DFT results

Q: What does DD-PBE0 on HSE06 geometries give for Mn on Si's site in beta-Si3N4 in P63/m (charge +1, spin 1, about Cs symmetry, nucleus: Mn with 4 N at 1.74 to 1.78 Å, part of the defect and with the most spin) (remark: not checked against measurements)?
A: The quadrupole coupling eQVzz/h of ⁵⁵Mn is -25.9 MHz.

Task: estimate the HSE06 result for the (Mn_i + B_Si) complex in Si (silicon) (charge +1, spin 5/2, about C3v symmetry, nucleus: Mn with 1 B at 2.21 Å and 9 Si at 2.48 to 2.82 Å, part of the defect and with the most spin) (remark: not checked against measurements).
Answer: quadrupole coupling eQVzz/h of ⁵⁵Mn -21.4 MHz and field-gradient asymmetry η 0.00

Q: What does r²SCAN on HSE06 geometries give for Mn on Ga's site in wurtzite GaN in P63mc (charge -1, spin 5/2, about C3v symmetry, nucleus: Mn with 4 N at 2.07 to 2.08 Å, part of the defect and with the most spin) (remark: not checked against measurements)?
A: The quadrupole coupling eQVzz/h of ⁵⁵Mn is 1.13 MHz.

Q: What does HSE06 give for Mn_Hf in monoclinic hafnium oxide (charge +1, spin 2, about C1 symmetry, nucleus: Mn with 6 O at 1.84 to 2.07 Å, part of the defect and with the most spin) (remark: not checked against measurements; the ground state is unsure)?
A: The quadrupole coupling eQVzz/h of ⁵⁵Mn is 11.2 MHz and the field-gradient asymmetry η is 0.81.

Q: What does DD-PBE0 on HSE06 geometries give for Mn_Si in 4H-silicon carbide (4H polytype, charge -1, spin 2, on the quasi-cubic site of Si, about Cs symmetry, nucleus: Mn with 4 C at 2.01 to 2.04 Å, part of the defect and with the most spin) (remark: not checked against measurements)?
A: The quadrupole coupling eQVzz/h of ⁵⁵Mn is 85.0 MHz.